First-principles data

## loss of one H atom from adsorbed SiH3CH3 to the surface, forming SiH2CH3* and H*, on Si-terminated Mo3Si(110)
rev-vdW-DF2 results
remark: not checked against measurements
reaction energy with each species adsorbed separately: 0.02 eV

## the gas-phase dissociative electron attachment e⁻ + SnH3(NHMe) → SnH2(NHMe)⁻ + H
ωB97M-V//ωB97X-D3(BJ) results
remark: not checked against measurements
minimum energy thermochemically required for the reaction at 0 K: 1.22 eV

## low-density non-crystalline InGaZnO4 (mass density 5.24 g/cm³), O atom (neighbours Ga at 1.89 Å (which has 4 O), Ga at 2.00 Å (3 O), In at 2.16 Å (5 O); 2.86 Å from the defect) at an O vacancy (charge 0; the missing O was bonded to 1 Ga and 2 Zn; nearest metals Ga at 1.4 Å, Zn at 1.6 Å, Zn at 2.4 Å, Zn at 3.2 Å and In at 3.5 Å), 1 eV smearing, energy calibration from the experimental ZnO peak position
LAK with a full core hole on r²SCAN geometries results
remark: not checked against measurements; a learned potential made the glass
cross section at the 1st of 2 maxima in the O K-edge NEXAFS spectrum: 1.09 Mb
cross section at the 2nd of 2 maxima in the O K-edge NEXAFS: 0.69 Mb

## one Ar atom on free-standing monolayer h-BN with a single N vacancy, the relaxed defect's two sides differ, and one is called the upper
r²SCAN+rVV10 results
ΔZPVE at the translocation transition state (free gas as reference): 0.038 eV

## free-standing SnO monolayer with an Ti adatom
dielectric-dependent range-separated hybrid r²SCAN results
remark: the defect holds the carrier little better than the perfect sheet does; the same atoms are lower as another defect; one charge is never the lowest in HSE06 (negative U); such values missed their lab check
trap level E_t − E_v (−/0): 5.00 eV
trap depth E_c − E_t (−/0): 0.62 eV
Fermi-level position of the 0/-1 charge-state transition, with the vacuum level as zero: -2.06 eV

## removal of a neutral PF3 fragment from Mo(PF3)3⁺ in vacuum to leave Mo(PF3)2⁺
ωB97M-V//ωB97X-D3(BJ) results
remark: not checked against measurements; far from the other functionals; a ground state's spin is unsure
ΔE of dissociation at 0 K: 1.20 eV

## Zn-doped GaAs (F-43m, 3.4×10²⁰ cm⁻³, 1.56% of Ga sites substituted), periodic charge-neutral doping, pristine r2SCAN lattice constants, SOC not included
r2SCAN meta-GGA results
remark: not checked against measurements
valence band maximum minus Fermi energy for the pristine crystal with an equal number of holes in the rigid-band picture: 0.143 eV
DOS at the Fermi level in the rigid-band approximation (undoped host, same hole density): 3.7e+21 per eV per cm³

## N2H4* → NH2NH* + H* on Rh(111) precovered with 4.0 NH/nm², surface cell area 1.01 nm²
harmonic transition-state theory on rev-vdW-DF2 results
remark: this method missed its lab check on clean surfaces' barriers; any barrier to entering the layer is left out
log10 of the reactive sticking probability at 300 °C, assuming no blocking by the layer: -0.2

## perovskite CaHfO3, (001) film at +3% biaxial strain, space group P21/m, pseudocubic axes a ≤ b
PBEsol on r²SCAN+rVV10 geometries results
remark: not checked against measurements
average a-axis dynamical effective charge of calcium: 2.47 e
avg. Ca Born effective charge (BEC, bb component): 2.39 e
Born effective charge along c averaged over all Ca ions: 2.43 e
average a-axis dynamical effective charge of hafnium: 5.56 e
avg. Hf Born effective charge (BEC, bb component): 5.52 e
Born effective charge along c averaged over all Hf ions: 5.71 e

## methyl-functionalized amorphous SiO2 (model of SiOCH) with 2.8 Si-CH3/nm² and 1.4 OH/nm², reaction O-H* + Ru(cymene)(chd) → O-Ru(chd)(cymene·H)* (Ru(cymene)(chd) = (1,3-cyclohexadiene)(p-cymene)ruthenium) at a full inhibitor layer of acetic acid (bound by AcOH + OH* → C2H3O2* + H2O; 0.7 per nm²), 1.45 nm² supercell
r²SCAN+rVV10 results
remark: not checked against measurements; an unconfirmed saddle; one patch of a glass that a learned potential made; the slab may have a lower form
E_TS relative to the separated reactants: 1.37 eV
activation barrier relative to the adsorbed state: 2.13 eV
ΔE‡ shift of the TS level by the inhibitor (inhibited − uninhibited, best site on each): 0.65 eV

## clean Mo(110) surface, bis(diethylamino)silane adsorbed on a full inhibitor layer of aniline (bound by aniline → C6H6N* + ½ H2; 2.6 per nm²), 1.54 nm² supercell
transition-state theory on rev-vdW-DF2//r²SCAN+rVV10 results
remark: not checked against measurements; with estimated vibrations
log10[k_des,mol (s⁻¹)] at 150 °C: 12.1

## the gas-phase reaction MoCl4(NCMe)2 + H2 → MoHCl3(NCMe)2 + HCl, NCMe: acetonitrile
r²SCAN-D4//PBE0-D3(BJ) results
remark: not checked against measurements
heat of reaction at 298 K (ΔH, negative if exothermic): 112.7 kJ/mol